First-principles data

According to HSE06 on r²SCAN geometries, a Zn atom (bonded to 4 O; 3.64 Å from the defect) at an O vacancy (charge 0; the missing O was bonded to 2 Ga and 1 Zn; nearest metals Zn at 1.4 Å, Ga at 1.6 Å, Ga at 2.6 Å, Ga at 3.2 Å and Zn at 3.5 Å) in a-InGaZnO4 cooled at a rate of 3 × 10¹² K/s (remark: such values missed their lab check; a learned potential made the glass) has a quadrupole coupling C_Q of ⁶⁷Zn of -19.3 MHz.